Simulation summary

β-Ga₂O₃, iron at the gallium position paired with an interstitial lithium atom (Fe_Ga–Liᵢ), most stable geometry for each charge state by r²SCAN (remark: the supercell may bias an open shell's anisotropy; not checked against measurements) → ∂E^f/∂ε_biax, (001) plane, tensile ε > 0, q = +1, E_F = VBM -180 meV/%, slope of defect formation energy vs. tensile strain, uniaxial stress along [100], charge +1, Fermi level at the valence band edge -101 meV/%
intermediate in the aqueous cleavage of the Si-C bond of Si(OH)2-CH2 in the ring Si(OH)2CH2(SiH2CH2) (a cluster model of SiC or SiCO) by F⁻, 3 further explicit waters, etchant at 1 mol/L, associative path; at this point: adduct by B3LYP-D4/C-PCM → interatomic distance r(Si-C) for the bond to the departing group 1.973 Å, Si–F distance to the incoming group 1.843 Å, bond angle between the newly attached and departing groups 180 deg
pristine MgO(100) after adsorption of 11.4 HCl/nm², reaction HCl(g) → HCl(surface, split or whole), 1.41 nm² surface cell by RPBE//r2SCAN+rVV10 (remark: not checked against measurements; a rebuilt layer, which a real surface needn't reach) → mean differential reaction energy over the coverage step from 8.5 per nm² to this coverage -0.21 eV
SiHMe3 adsorbed on a free monolayer of WS2, coverage 0.72 per nm², intact by RPBE-D3//r2SCAN+rVV10 (remark: not checked against measurements) → E_ad (negative values indicate attraction to the surface) -0.43 eV
Na₂Si₂O₅ glass, reaction Si-O + HF → Si-F + H-O of one molecule with one Si-O bond, one scissile bond (1.57 Å, chosen for a low TS), attacked Si center bound to 4 O, leaving-group O to 1 Si and 3 Na at 94°, 99° and 127° to the scissile bond by r2SCAN+rVV10 (remark: a learned potential made the glass; the attacked bond doesn't fully break; a higher saddle may lie on the way) → calculated gamma-point energy gap of the simulation cell at the TS geometry 4.04 eV
interstitial O near the interface of HfO2 on Si(001), 0.9 Å into the amorphous HfO2 from interface 2, the lower (001) face of Si against HfO2, bonded to 1 Hf + 1 Si at charge 0, bonded to 1 Hf + 1 Si at charge -2 by HSE06 (remark: one site in one model; the defect moves or rebonds away from this site) → net spin magnetic moment in charge state 0 0.00 μ_B, shortest interatomic distance from the O atom to a bonded neighbour, Si, charge state 0 1.591 Å, IAO charge of the O atom, charge state 0 -0.85 e
RuTi (space group Pm-3m), vacancy-mediated rhodium diffusion, Rh_Ti + V_Ti start, lowest-energy pair with Rh on the Ru site, rich limits from the elemental phases or spontaneous vacancy formation, competing phases ignored by r²SCAN (remark: this method missed its lab check; an upper bound; diffusion in real samples may be far faster) → E_a for diffusion, equilibrium c_v, Ru-rich 4.70 eV, E_a for diffusion, equilibrium c_v, Ti-rich 6.39 eV
bare NiAl(110), etch step CHF3(g) → CHF (on 1 Ni) + 2 F (each on 1 Al) (CHF3 breaking its C-F bond), 0.92 nm² cell by r2SCAN+rVV10 (remark: not checked against measurements) → adsorption energy of the unreacted molecule (negative = exothermic) -0.19 eV, reaction energy ΔE_r from the isolated reactants to the product -1.46 eV
(001) SrZrO₃/BaZrO₃ perovskite SL, (m, n) = (1, 1) cation layers, stress σ = 0, space group P21/m by PBEsol (remark: not checked against measurements) → lowest zone-center optical phonon frequency of the 40-atom cell without LO-TO splitting 34 1/cm, highest optical phonon frequency at q = 0 (40-atom cell, no non-analytical correction) 785 1/cm
isolated Ta atom on free-standing monolayer 1H-MoS₂ stretched biaxially by 2%, with two closest-spaced S vacancies on opposite faces, as adsorbed, periodic sheet model with 79 atoms by r2SCAN+rVV10 → HOMO level, with the atom-side vacuum level as zero -5.27 eV, lowest unoccupied eigenvalue aligned to the electrostatic vacuum potential on the atom's side -4.63 eV
unsupported 3-cation-layer HfO₂ (-111) slab cleaved from the monoclinic P21/c phase, with 4 adsorbed H₂O per face in a 44 Å² surface unit cell by r2SCAN+rVV10 (remark: not checked against measurements; some molecules are loosely bound and turn easily; sensitive to the arrangement of H; the k-mesh can miss a band edge) → bulk-referenced electron affinity (average of the two surfaces) 0.93 eV
clean Ge(100)-p(2×2) surface with asymmetric dimers, Si atom (bonded to N and 3 C; one of 2 alike) of intact adsorbed SiMe3(NHSiMe3), adsorbed at an areal density of 0.78/nm² by r2SCAN+rVV10 → bonded Si–N distance 1.83 Å, shortest Si–C bond 1.85 Å, longest Si–C bond length 1.87 Å, height along the surface normal, measured from the adsorbate-free slab's topmost heavy atom 2.4 Å
layered hexagonal (held flat) Zn0.67Mg0.33O with Si on 2.08% of the cation sites and compensating vacancies on 2.08% of the cation sites, stress-free, one quasi-random Zn30Mg16SiO48 cell by r2SCAN+rVV10 → effective number of nearest neighbors of Zn 4.5, mean bond length around Zn 2.029 Å, effective number of nearest neighbors of Mg 4.8, mean bond length around Mg 2.027 Å, effective number of nearest neighbors of Si 4.5, mean bond length around Si 1.729 Å
rhombohedral BaTiO₃, gold at the titanium position (Au_Ti) by HSE06 (remark: spin-orbit coupling matters here, and is left out; less sure for a partly filled d or f shell; the host's gap is unsure) → charge-state transition level (+1/-1) referenced to the VBM 1.62 eV, charge-state transition level (+1/-1) under the CBM 2.53 eV, charge-state transition level (-1/-2) referenced to the VBM 2.24 eV, charge-state transition level (-1/-2) under the CBM 1.92 eV, charge-state transition level (-2/-3) referenced to the VBM 2.78 eV, charge-state transition level (-2/-3) under the CBM 1.38 eV
layered hexagonal phase of AlN with silicon on 6.25% of the cation sites and a compensating cation-vacancy concentration of 2.08% of those sites, constrained to stay flat, lattice-matched in plane to wurtzite (0001), biaxially strained by +3%, one SQS supercell (Al₄₄Si₃N₄₈) by LDA (remark: not checked against measurements) → lattice parameter a 3.172 Å, lattice constant c 4.218 Å
interstitially incorporated O close to where the Al₂O₃ film meets the 4H-SiC(0001) substrate, depth 0.4 Å in the amorphous Al₂O₃ from interface 2 with the C-face (000-1) 4H-SiC, bonds to 1 Al and 1 C when charged +1, to 1 Al and 1 C when charged 0 by HSE06 (remark: one site in one model; this method missed its lab check) → C-13 isotropic hyperfine constant (A_iso) on the maximum-spin atom, charge state +1 10.9 MHz
zinc-blende GaAs (space group F-43m), vacancy of As next to interstitial H, net spin 1 μB at charge +1 and 0 μB at charge 0 by DD-r2SCAN + one-dimensional multiphonon theory with HSE06 coupling (remark: one charge is never the lowest (negative U); one vibration describes it poorly; from an extrapolated curve; such values missed their lab check badly, and real capture can be far faster) → hole trapping cross-section at 300 K, direct multiphonon mechanism, trap charge 0 before capture 1.2e-15 cm²
θ-Al2O3 (space group C2/m), F on O's site, on the O site with 3 Al neighbours at a mean 1.79 Å, net spin 1 μB at charge 0 and 0 μB at charge -1, in a metastable form at charge -1 by DD-r2SCAN (remark: one charge is never the lowest (negative U)) → ΔQ (0/-1) 3.07 amu^½ Å, ΔR_max between charge states 0 and -1 0.51 Å
aluminum (100) (clean starting surface, added fluorine coverage 18.9 nm⁻²), recoil ejection of F from the surface, F knocked outward at 0° to the surface normal, starting 0.01 Å below the highest atom, 1 F-Al bond to the substrate, 1.27 nm² supercell at 0 K by RPBE on r2SCAN geometries (remark: the same calculation in r2SCAN missed its lab check on differences between elements' cohesive energies) → unrelaxed removal energy of neutral F (all atoms fixed) 6.91 eV
HCl on the Ni/Si-terminated (111) surface of NiSi at an initial H coverage of 2.6 atoms nm⁻², surface cell area 1.16 nm² by rev-vdW-DF2 → chlorine–hydrogen bond length in the adsorbate 1.31 Å
β-Si3N4(10-10) with 4.5 NH2 and 4.5 NH per nm², band of the symmetric C-H stretch of CH3 bonded to Si (3 modes per cell) at the reacting site after the step N-H* + SiMe3(NMe2) → N-SiMe3* + HNMe2, 1.3 nm² cell by rev-vdW-DF2 (remark: the product may have lower forms) → d_avg of the bonds involved in the stretching mode 1.104 Å
Si(OH)₃-NHSi(NH₂)₃ + H₃PO₄ reaction in water (Si–N bond breaking, silicon nitride cluster model), 3 additional explicit H₂O, etchant at 1 mol L⁻¹, associative reaction path by r2SCAN-D4/SMD//B3LYP-D4 (remark: this method missed its lab check; the change with temperature is unreliable; ωB97M-V's Si-N barriers are far below those from measured etch rates) → lg(k/s⁻¹) per bond from Eyring theory at 80 °C and c(etchant) = 1 mol/L 4.2, lg(k/s⁻¹) per bond from Eyring theory at 160 °C and c(etchant) = 1 mol/L 5.9
monoclinic ZrO₂ (space group P2₁/c), carbon at the oxygen position paired with magnesium at the zirconium position (C_O–Mg_Zr), charge -1, spin 1/2, on the O site with 3 Zr at a mean 2.09 Å, about C1 symmetry, nucleus: O with 3 Zr at 2.04 to 2.13 Å, 2.81 Å from the atom with the most spin by HSE06 (remark: this charge is never the stable one; the sign means little, as η is near 1) → ¹⁷O quadrupole coupling constant 0.88 MHz, asymmetry of the EFG tensor 0.92
rutile TiO₂, manganese at the titanium position (Mn_Ti), charge 0, spin 3/2, about D2h symmetry, nucleus: O with 1 Mn at 1.90 Å and 2 Ti at 1.93 to 2.00 Å, 1.9 Å from the atom with the most spin, mean of 4 alike by HSE06 → p-orbital spin population in the atom's PAW sphere -0.005 electrons